Computed values

reaction PhEt* → cyclo[C(CHCH3)CHCHCHCHCH]* + H* on Ru(0001), PhEt: ethylbenzene
functional: optB88-vdW//rev-vdW-DF2
remark: not checked against measurements
reaction energy E$_{rxn}$, non-interacting separate adsorbates: -0.54 eV